Calculated properties

At the PBE level, Ti2TaGe2Si4 (P2) shows a volume of 14.9 Å³/atom.
According to HSE06, the (11-20) facet of AlGa2P2Sb (P3m1) (4.1 Å thick film) has an electron affinity of 3.40 eV.